Computed values

At the r²SCAN level, a neutral interstitial lithium atom in Sn$_2$Si$_4$C$_5$Ge (Pm) (24-atom simulation cell) shows a displacement d$_{max}$ of the most displaced host atom of 0.246 Å.
At the PBE level, a neutral interstitial hydrogen atom in cubic Laves phase Co$_2$Sc (24-atom simulation cell) shows a displacement d$_{max}$ of the most displaced host atom of 0.083 Å.
According to PBE, a neutral interstitial hydrogen atom in TaYO$_4$ (P2$_1$) (24-atom simulation cell) has a displacement d$_{max}$ of the most displaced host atom of 0.231 Å.
According to r²SCAN+D3(BJ), a neutral interstitial fluorine atom in ReMo$_3$S$_7$Te (P3m1) (36-atom simulation cell) has a displacement d$_{max}$ of the most displaced host atom of 0.237 Å.
According to PBEsol, a neutral Si vacancy (site 1 of 6) in Si2CGe (Cm) (36-atom cell) has a displacement d$_{max}$ of the most displaced host atom of 1.005 Å.
According to PBEsol, neutral interstitial arsenic in chalcopyrite SnMgAs$_2$ (32-atom simulation cell) has a displacement d$_{max}$ of the most displaced host atom of 1.382 Å.
According to PBEsol, neutral interstitial zinc in ordered Cd$_{0.75}$Zn$_{0.25}$S (P-42m) (-0.5% biaxial strain in the (001) plane, 32-atom supercell) has a displacement d$_{max}$ of the most displaced host atom of 0.159 Å.
At the PBE level, neutral interstitial indium in L12 InAg$_3$ (32-atom simulation cell) shows a displacement d$_{max}$ of the most displaced host atom of 0.558 Å.
According to r²SCAN, a neutral vacancy on the oxygen sublattice (site 2 of 4) in ordered Sn$_{0.5}$Si$_{0.5}$O$_2$ (Pc) (24-atom simulation cell) has a displacement d$_{max}$ of the most displaced host atom of 0.595 Å.
According to LDA, neutral interstitial selenium in HgCdSSe (P3m1) (36-atom simulation cell) has a displacement d$_{max}$ of the most displaced host atom of 1.337 Å.
According to r²SCAN, a neutral F interstitial in Nb2O5 (Pbam) (28-atom cell) has a displacement d$_{max}$ of the most displaced host atom of 0.504 Å.
According to r²SCAN, a neutral interstitial hydrogen atom in Al$_6$NbTi (C2/m) (24-atom simulation cell) has a displacement d$_{max}$ of the most displaced host atom of 0.069 Å.